Simulation summary

Q: What does r2SCAN+rVV10 give for Ag$_4$As$_4$Ba$_3$ (Immm, #71)?
A: The atomic volume is 24 A^3/atom.

Task: estimate the r2SCAN+rVV10 shifted to the HSE06 gap result for C$_{18}$H$_{28}$N$_4$O$_8$ (P$\bar{1}$, #2).
Answer: refractive index n at 37° from [010] (λ = 589 nm) 1.48, n at 589 nm along the indicatrix axis 38° from the crystallographic c axis 1.67 and RI at 589 nm (vibration direction 47° from a) 1.70

Q: What does r2SCAN give for Ag$_2$CuMg$_3$ (P4/mmm, #123)?
A: The wavelength of the reflectance dip is 670 nm and the reflectance at the local minimum of the reflection spectrum is 67 %.

Q: What does r2SCAN give for Sc11Nb3O24 (P1)?
A: The elastic tensor component C$_{24}$ is -4.3 GPa, the elastic tensor component C$_{25}$ is -1.4 GPa, the elastic tensor component C$_{26}$ is 11.2 GPa, the elastic tensor component C$_{34}$ is -7.5 GPa, the elastic tensor component C$_{35}$ is 22.3 GPa and the elastic tensor component C$_{36}$ is -7.0 GPa.

Task: estimate the r2SCAN result for AgSc$_2$ (Pnma, #62).
Answer: worst-axis ρ$_{0λ}$ 55.3 ×10⁻¹⁶ Ω m²

Task: estimate the r2SCAN+rVV10 result for hexahydroborite (Ca[B(OH)$_4$]$_2$·2H$_2$O).
Answer: NN H–O separation 0.97 Å, NN B–O separation 1.46 Å and NN Ca–O separation 2.36 Å

Task: estimate the r2SCAN+U result for AcAl$_3$EuO$_7$ (P2$_1$, #4).
Answer: average spin moment per Eu atom including induced moments 6.99 Bohr magnetons

Task: estimate the r2SCAN result for Ca2MgRhO6 (P21/c).
Answer: elastic tensor component C$_{11}$ 231 GPa, elastic tensor component C$_{12}$ 109 GPa, elastic tensor component C$_{13}$ 92.2 GPa, elastic tensor component C$_{22}$ 232 GPa, elastic tensor component C$_{23}$ 89.8 GPa and elastic tensor component C$_{33}$ 259 GPa

Q: What does r2SCAN shifted to the HSE06 gap + SOC give for LiPbBrF2 (Cmcm)?
A: The refractive index at 589 nm for light polarized along a is 2.06, the refractive index n$_b$ at 589 nm is 1.93 and the refractive index n$_c$ at 589 nm is 2.04.

Task: estimate the r2SCAN result for Ca$_2$O$_6$SrW (R3, #146).
Answer: effective mass of electrons 7.10 m0

Q: What does r2SCAN+U+rVV10 give for CdCo2Br6 (C2/m)?
A: The intralayer electron effective mass is 6.7 m0, the electron DOS mass m$_{de}$ is 6.7 m0, the effective DOS N$_c$ (T = 300 K) is 4.3e+20 cm⁻³, the ΔE to next CB (same spin) is 0.02 eV, the m$_h$* is 2.7 m0 and the effective hole mass in the layer plane is 1.8 m0.

Q: What does r2SCAN+U give for MgMn$_4$Nb$_4$O$_{24}$Ta$_4$ (P1, #1)?
A: The atomic volume is 12 A^3/atom.

Task: estimate the r2SCAN result for AgInLi$_2$ (F$\bar{4}$3m, #216).
Answer: real dielectric function ε$_1$(633 nm) -13 and imaginary dielectric function ε$_2$(633 nm) 2.2

Q: What does r2SCAN+rVV10 give for Bi$_2$GaLa$_7$N$_2$ (I4/mmm, #139)?
A: The electric field gradient V$_{zz}$ at Ga is -1.28 ×10²¹ V/m², the η of the EFG at Ga is 0.00, the Ga quadrupolar coupling constant C$_Q$ (absolute value) is 5.29 MHz, the highest Ga NQR frequency is 2.64 MHz, the electric field gradient V$_{zz}$ at Bi is -13.0 ×10²¹ V/m² and the η of the EFG at Bi is 0.00.

Q: What does r2SCAN give for Cu2AgAu2Zn2 (C2/m)?
A: The elastic tensor component C$_{46}$ is 1.1 GPa.

Q: What does r2SCAN give for Ag$_3$Zn (P4/mmm, #123)?
A: The reflectance at 450 nm is 71 %, the reflectance at 550 nm is 93 %, the reflectance at 633 nm is 94 % and the reflectance at 650 nm is 94 %.